formula	case	theory	remark	result
4H-carborundum	sulfur substituting for carbon neighboring vanadium substituting for silicon, 4H polytype, charge 0, spin 3/2, on the quasi-cubic site of C and the quasi-cubic site of Si, about Cs symmetry, nucleus: C with 3 Si at 1.81 to 1.83 Å and 1 V at 2.04 Å, 2.04 Å from the atom with the most spin, mean of 2 alike	DD-PBE0 on HSE06 geometries	-	¹³C isotropic hyperfine parameter a_iso -8.61 MHz; anisotropic ¹³C HFC A_aniso (A∥ = A_iso + 2A_aniso) -0.84 MHz; Voronoi spin population of the atom 0.043 electrons
diamond (carbon)	substitutional nitrogen dopant neighboring a substitutional nitrogen dopant (N_C–N_C), charge +1, spin 1/2, about D3d symmetry, nucleus: C with 4 C at 1.53 to 1.54 Å, 3.74 Å from the atom with the most spin, mean of 6 alike	r²SCAN on HSE06 geometries	in a test radical the isotropic part was over 25% off the all-electron value	¹³C isotropic hyperfine parameter a_iso 4.75 MHz; anisotropic ¹³C HFC A_aniso (A∥ = A_iso + 2A_aniso) 0.74 MHz